Simulation summary

AB-type thermal ALD of Rh on Rh(211) (A = Rh(EtCp)(COD), B = O3) (doses: 10 Pa for 2 s then 100 Pa for 10 s, with 5 s purges, cod: 1,5-cyclooctadiene) was studied in a mean-field microkinetic model on r²SCAN+rVV10//rev-vdW-DF2 (worse than guessing on published processes) (remark: this model missed its lab check; depends on steps whose barriers are unknown; every site acts as a step edge in the model; the precursor already loosens a ligand as it lands; the model has no sink for the precursor's carbon, so any that stays limits growth; crowding rests on a rough rule; saturation is unsure, as dense layers rebuild the surface; the slab's lower magnetic state isn't used; self-limited growth), where its net Rh atom uptake per ALD cycle at 200 °C equals 1.4 atoms/nm², its net Rh atom uptake per ALD cycle at 300 °C equals 1.7 atoms/nm² and its net Rh atom uptake per ALD cycle at 400 °C equals 1.6 atoms/nm².